Simulation summary

1. bare (110)-oriented molybdenum surface, surface Mo atom (bonded to 10 Mo, and to C of the adsorbate; level with the adsorbate-free surface's top heavy atom) beside intact adsorbed Pt(MeCp)Me3, areal coverage of 0.89 per square nanometer: r2SCAN ΔSCF on r2SCAN+rVV10 geometries (remark: its lab check passed, but had no case like this; partly dissociated, with a bond stretched by over 18%) Mo 3d5/2 BE (vs. EF, one-point calibration to experiment) 227.73 eV, Mo 3d5/2 binding energy shift relative to the substrate peak -0.17 eV, Mo 3d5/2 CLS in the initial-state approximation, relative to the substrate peak -0.09 eV, final-state component of the Mo 3d5/2 CLS (referenced to the substrate line) -0.08 eV